First-principles data

With r2SCAN, we obtain for NiSi3P4 (I-42m, tetragonal) a r2SCAN electronic dielectric constant of 16.02.
Calculations on CaNiO3 (Cmcm, orthorhombic) with r2SCAN yield a r2SCAN electronic dielectric constant of 10.78.
Calculations on Rb2ZnSnSe4 (I-42m, tetragonal) with r2SCAN yield a r2SCAN electronic dielectric constant of 4.99.
With r2SCAN, we obtain for Hf2TiO6 (Pbcn) a r2SCAN electronic dielectric constant of 5.04.
Calculations on TiO(SeO3) (P2_12_12_1, orthorhombic) with r2SCAN yield a r2SCAN electronic dielectric constant of 4.67.
With r2SCAN, we obtain for ordered BeTe0.5Se0.5 (I-42d, tetragonal) a r2SCAN electronic dielectric constant of 6.34.
Calculations on ferroelectric LiNbO3 (R3c) with r2SCAN yield a r2SCAN electronic dielectric constant of 4.90. In experiments on it, the electronic permittivity is 4.5 (single crystal, at 1060 nm, square of refractive index at 1.06 um).
With r2SCAN, we obtain for Sr3Ti2Si(BO3)6 (P-1, triclinic) a r2SCAN electronic dielectric constant of 3.45.
With r2SCAN, we obtain for AlSiCN (P3m1, trigonal) a r2SCAN electronic dielectric constant of 5.36.
With r2SCAN, we obtain for NaMgBrCl2 (Pnma) a r2SCAN electronic dielectric constant of 2.88.
Calculations on HgGaAlSiAs4 (I-4, tetragonal) with r2SCAN yield a r2SCAN electronic dielectric constant of 12.12.
Calculations on RbSrBiO3 (P2_13, cubic) with r2SCAN yield a r2SCAN electronic dielectric constant of 3.16.
With r2SCAN, we obtain for Al2H3F3 (R32, rhombohedral) a r2SCAN electronic dielectric constant of 2.63.
Calculations on Y2W3O12 (yttrium tungstate) (C2/c, monoclinic) with r2SCAN yield a r2SCAN electronic dielectric constant of 3.87.
Calculations on Zn3InPSe3 (R3m, rhombohedral) with r2SCAN yield a r2SCAN electronic dielectric constant of 7.16.
Calculations on ordered PbHf0.75Ti0.25O3 (Pm, monoclinic) with r2SCAN yield a r2SCAN electronic dielectric constant of 5.59.